MgZn3Se4 (P-43m), temperature: 300 by Boltzmann equation in r2SCAN -> orientationally averaged κ_lat at 300 K from r2SCAN 13.2 W m⁻¹ K⁻¹, lattice thermal conductivity along the least conductive direction at 300 K (BTE, r2SCAN) 13.23 W m⁻¹ K⁻¹, max-to-min anisotropy ratio of the phonon thermal conductivity at 300 K from r²SCAN BTE calculations 1.00, mean relative phonon linewidth at 300 K (BTE, r2SCAN) 0.78 %, relative coherence contribution to the lattice thermal conductivity at 300 K (BTE, r2SCAN) 1.57 %